Compound & Symmetry & Case & Method & Electronic DOS in a window of about ±0.4 eV centered on the Fermi energy [states/eV per atom] \\
\hline
Zr2InN & P63/mmc & P substituting for N, 1 in 8 & r2SCAN meta-GGA & 0.398 \\